Relaxed structures from a DFT study of the aqueous equilibrium [Mg(C4H4O6)(H2O)5] ⇌ [Mg(C4H3O6)(H2O)4]⁻ + H2O + H⁺; ligand, in any protonation state: L-tartrate

They can include metastable forms and fragments. Learned potentials proposed many of the starting structures.

A dissolved species (4 C, 11 H, 1 Mg and 10 O atoms, charge -1, singlet), relaxed in B3LYP-D4 in a continuum of water:
26
pbc="F F F"
Mg 0.791 -0.056 -0.705
O -3.982 0.301 0.224
C -2.879 0.323 -0.379
O -2.696 -0.161 -1.539
C -1.684 1.001 0.363
O -0.607 1.329 -0.433
C -1.237 0.062 1.528
O -0.356 -0.893 0.923
C -0.583 0.857 2.676
O 0.676 0.806 2.828
O -1.368 1.515 3.4
H -2.141 1.887 0.847
H -2.108 -0.456 1.958
O 1.861 0.948 -2.209
O 2.151 0.729 0.675
O 1.964 -1.816 -0.714
O -0.333 -0.979 -2.197
H 0.021 -1.482 1.592
H 2.757 1.275 -2.037
H 1.88 0.587 -3.109
H 1.654 0.731 1.55
H 2.991 0.277 0.838
H 2.02 -2.361 -1.514
H 2.857 -1.814 -0.335
H -0.373 -1.945 -2.248
H -1.274 -0.665 -1.983

A dissolved species (4 C, 9 H, 1 Mg and 9 O atoms, charge -1, singlet), relaxed in B3LYP-D4 in a continuum of water:
23
pbc="F F F"
Mg -0.451 0.693 -0.629
O 0.891 2.038 0.254
C 1.887 1.358 0.686
O 2.784 1.799 1.435
C 1.894 -0.129 0.231
O 1.272 -0.254 -1.001
C 1.093 -0.933 1.294
O -0.204 -0.313 1.361
C 0.964 -2.405 0.855
O -0.183 -2.796 0.481
O 2.002 -3.104 0.9
H 2.94 -0.492 0.25
H 1.58 -0.891 2.282
O -0.775 1.628 -2.455
O -2.102 1.685 0.175
O -1.532 -1.034 -1.184
H -0.86 -1.023 1.472
H -0.936 2.583 -2.495
H -1.391 1.231 -3.091
H -2.289 1.574 1.12
H -2.963 1.629 -0.269
H -1.135 -1.766 -0.645
H -2.488 -1.078 -1.027

A dissolved species (4 C, 13 H, 1 Mg and 11 O atoms, charge -1, singlet), relaxed in B3LYP-D4 in a continuum of water:
29
pbc="F F F"
Mg 1.457 0.933 0.68
O -1.031 -0.175 -2.408
C -1.849 -1.12 -2.228
O -2.843 -1.38 -2.949
C -1.633 -2.039 -1.009
O -2.307 -3.273 -1.195
C -2.142 -1.394 0.307
O -1.969 -2.311 1.376
C -1.368 -0.11 0.621
O -0.179 -0.248 1.036
O -1.935 0.989 0.404
H -0.557 -2.245 -0.895
H -3.209 -1.143 0.185
O 3.243 2.109 0.108
O 1.475 1.726 2.661
O 0.186 2.581 0.278
O 1.338 0.289 -1.317
O 2.996 -0.225 1.22
H 3.161 -1.025 0.704
H 0.438 0.079 -1.706
H 2.251 1.509 3.202
H 3.641 1.29 0.509
H -0.716 2.151 0.295
H -2.361 -3.155 1.096
H 1.327 2.676 2.786
H 0.271 2.983 -0.599
H 3.506 2.843 0.685
H 1.823 0.769 -2.004
H -3.012 -3.085 -1.846

A dissolved species (4 C, 9 H, 1 Mg and 9 O atoms, charge -1, singlet), relaxed in B3LYP-D4 in a continuum of water:
23
pbc="F F F"
Mg 0.509 0.923 -0.681
O -0.283 -0.659 -1.762
C -1.174 -1.359 -1.181
O -1.653 -2.428 -1.601
C -1.647 -0.832 0.188
O -1.431 0.582 0.182
C -0.877 -1.477 1.366
O -1.345 -2.788 1.592
C 0.66 -1.468 1.199
O 1.199 -0.417 0.737
O 1.265 -2.497 1.56
H -2.716 -1.054 0.317
H -1.086 -0.842 2.249
O 2.425 0.833 -1.519
O 0.058 2.52 -1.785
O 0.872 2.603 0.676
H -1.688 0.966 1.036
H -0.543 -3.32 1.763
H 2.769 1.6 -2.002
H 3.166 0.494 -0.994
H -0.859 2.651 -2.057
H 1.785 2.873 0.859
H 0.594 3.095 -0.139

A dissolved species with 12 outer waters (4 C, 33 H, 1 Mg and 21 O atoms, charge -1, singlet), relaxed in B3LYP-D4 in a continuum of water:
59
pbc="F F F"
Mg 0.607 0.562 0.039
O 0.633 -1.32 -0.881
C -0.387 -2.068 -0.728
O -0.651 -3.084 -1.398
C -1.304 -1.64 0.428
O -1.375 -0.217 0.396
C -0.71 -2.13 1.783
O -0.798 -3.537 1.875
C 0.746 -1.667 1.958
O 0.966 -0.415 1.916
O 1.62 -2.548 2.096
H -2.302 -2.084 0.312
H -1.31 -1.673 2.586
O 2.707 0.787 0.004
O 0.371 1.467 -1.749
O 0.217 2.342 1.068
H -1.874 0.114 1.211
H 0.12 -3.873 1.89
H 3.004 1.003 -0.911
H 3.199 -0.028 0.292
H -0.179 0.953 -2.369
H 1.051 2.707 1.445
H -0.133 3.017 0.446
O -0.295 0.977 3.962
H 0.018 1.893 3.934
H 0.195 0.525 3.236
O -2.772 -5.102 0.66
H -2.08 -4.537 1.069
H -3.212 -5.527 1.411
O 3.883 -1.502 0.862
H 4.597 -1.354 1.499
H 3.149 -1.903 1.388
O -3.052 1.839 -0.95
H -2.364 2.526 -1.11
H -2.541 1.052 -0.681
O -1.289 -0.098 -3.554
H -1.479 0.343 -4.395
H -0.795 -0.918 -3.801
O 0.135 -2.441 -4.015
H -0.131 -2.809 -3.141
H 1.037 -2.094 -3.835
O 2.771 1.339 -2.665
H 3.054 2.136 -3.135
H 1.791 1.476 -2.394
O -4.015 2.74 1.455
H -3.706 2.466 0.553
H -3.612 3.609 1.604
O 2.791 2.81 1.9
H 3.24 3.607 1.581
H 2.961 2.125 1.212
O -2.643 0.612 2.531
H -1.892 0.868 3.116
H -3.107 1.444 2.276
O 2.511 -1.456 -2.877
H 2.708 -0.502 -2.984
H 1.885 -1.471 -2.113
O -0.903 3.563 -1.13
H -0.348 2.766 -1.495
H -0.706 4.331 -1.685

A dissolved species with 12 outer waters (4 C, 33 H, 1 Mg and 21 O atoms, charge -1, singlet), relaxed in B3LYP-D4 in a continuum of water:
59
pbc="F F F"
Mg -0.779 0.402 0.209
O 0.488 1.871 1.156
C 1.56 1.275 1.54
O 2.399 1.766 2.318
C 1.729 -0.16 0.984
O 1.092 -0.241 -0.251
C 1.028 -1.126 1.975
O -0.314 -0.646 2.061
C 1.131 -2.563 1.425
O 0.075 -3.125 0.993
O 2.271 -3.081 1.429
H 2.803 -0.404 0.945
H 1.516 -1.097 2.962
O -1.078 1.331 -1.654
O -2.561 1.167 0.91
O -1.733 -1.372 -0.289
H -0.921 -1.318 2.45
H -0.598 2.192 -1.658
H -0.729 0.798 -2.415
H -2.644 2.089 1.277
H -3.237 1.108 0.205
H -1.167 -2.11 0.025
H -2.039 -1.568 -1.207
O 0.194 -4.306 -1.449
H 0.145 -3.993 -0.511
H -0.729 -4.368 -1.737
O -2.822 3.653 1.921
H -1.895 3.916 2.158
H -3.094 4.272 1.227
O -1.919 -2.742 2.864
H -1.368 -3.123 2.145
H -2.796 -2.62 2.469
O -0.23 4.066 2.583
H 0.215 4.835 2.196
H 0.113 3.286 2.075
O 0.502 3.498 -1.106
H 0.555 3.135 -0.195
H 0.249 4.428 -1.012
O -3.794 0.922 -1.681
H -4.383 1.57 -2.096
H -2.88 1.262 -1.823
O 4.542 0.272 3.171
H 5.092 0.898 3.663
H 3.776 0.809 2.851
O 1.427 -1.914 -2.208
H 1.317 -1.341 -1.382
H 0.95 -2.751 -2.009
O -2.747 -1.495 -2.826
H -1.94 -1.127 -3.251
H -3.275 -0.705 -2.589
O 2.394 1.417 -1.917
H 1.901 0.795 -1.311
H 1.917 2.258 -1.813
O -0.309 -0.4 -3.59
H 0.384 -0.984 -3.171
H 0.041 -0.131 -4.452
O 3.78 -2.909 -0.96
H 3.335 -3.013 -0.095
H 3.062 -2.559 -1.53

A dissolved species with 12 outer waters (4 C, 35 H, 1 Mg and 22 O atoms, charge -1, singlet), relaxed in B3LYP-D4 in a continuum of water:
62
pbc="F F F"
Mg 1.121 -1.15 -1.107
O -3.643 0.17 -0.62
C -2.511 -0.129 -1.082
O -2.342 -0.836 -2.123
C -1.275 0.363 -0.283
O -0.103 0.472 -1.02
C -1.07 -0.628 0.906
O -0.298 -1.703 0.389
C -0.438 0.079 2.12
O 0.741 -0.222 2.477
O -1.165 0.922 2.703
H -1.573 1.334 0.148
H -2.047 -0.999 1.254
O 2.583 -0.408 -2.381
O 2.456 -0.682 0.455
O 1.799 -3.154 -0.929
O 0.02 -1.807 -2.771
H -0.032 -2.327 1.106
H 3.106 0.312 -1.963
H 2.265 -0.045 -3.248
H 1.905 -0.497 1.256
H 2.987 0.124 0.28
H 1.157 -3.798 -1.309
H 2.664 -3.384 -1.301
H -0.11 -2.776 -2.775
H -0.882 -1.414 -2.587
O -0.301 -4.52 -2.055
H -1.231 -4.276 -1.81
H -0.361 -5.3 -2.626
O -2.751 -3.521 -1.409
H -3.515 -3.886 -1.88
H -2.69 -2.585 -1.706
O 1.614 0.686 -4.664
H 1.311 0.001 -5.279
H 0.784 1.049 -4.25
O 1.252 2.7 -0.514
H 1.119 2.983 0.419
H 0.715 1.862 -0.644
O 0.668 -3.053 2.561
H 0.934 -2.139 2.787
H 1.495 -3.504 2.329
O -3.774 1.355 1.858
H -2.859 1.202 2.195
H -3.759 0.947 0.957
O 3.625 1.525 -0.711
H 2.801 2.088 -0.632
H 4.386 2.119 -0.642
O 0.997 3.617 2.102
H 1.471 3 2.71
H 1.46 4.463 2.188
O 2.132 1.715 3.741
H 3.079 1.533 3.65
H 1.665 0.946 3.321
O -0.516 1.661 -3.32
H -0.377 1.194 -2.432
H -1.347 1.297 -3.659
O -0.4 1.966 5.139
H -0.697 1.591 4.275
H 0.564 2.024 5.022
O -4.041 4.061 1.58
H -4.806 4.303 2.122
H -3.958 3.079 1.686
